Calculated properties

When TiRuGe [P-62m] is calculated with DFT-r2SCAN, the density is 8.22 g/cm³, the energy above competing phases is 56 meV/atom, the cohesive energy is 5.63 eV/atom and the states at Fermi level is 0.60 per eV per atom.
When Ca3Ru2Ga2Si4 [Immm] is calculated with DFT-r2SCAN, the density is 4.51 g/cm³, the energy above competing phases is 16 meV/atom, the cohesive energy is 4.56 eV/atom and the states at Fermi level is 0.38 per eV per atom.
We ran DFT-r2SCAN on Ba2PdSi2O7 [P-421m] and found that its density is 4.80 g/cm³, its energy above competing phases is 116 meV/atom and its cohesive energy is 5.80 eV/atom.
Experiment gives ThCl4 (I41/amd) a cohesive energy of 4.75 eV per atom (heats of formation). Experiment gives ThCl4 (tetragonal, I41/amd) a density of 4.6 g/cm³. We ran r2SCAN+rVV10 on ThCl4 [I422] and found that its density is 4.95 g/cm³, its energy above competing phases is 117 meV/atom and its cohesive energy is 4.79 eV/atom.
When ThRhSb [F-43m] is calculated with DFT-r2SCAN, the density is 10.06 g/cm³, the energy above competing phases is -119 meV/atom and the cohesive energy is 5.80 eV/atom.
We ran DFT-PBEsol on RbSbO2 [C2/c] and found that its density is 4.79 g/cm³.
We ran r2SCAN+rVV10 on FeTaO4 [I41md] and found that its density is 7.57 g/cm³, its energy above competing phases is 17 meV/atom and its cohesive energy is 6.64 eV/atom.
When HfTa2B7 [Pmmm] (spin polarisation off) is calculated with DFT-r2SCAN, the density is 10.99 g/cm³, the cohesive energy is 7.18 eV/atom and the states at Fermi level is 0.19 per eV per atom.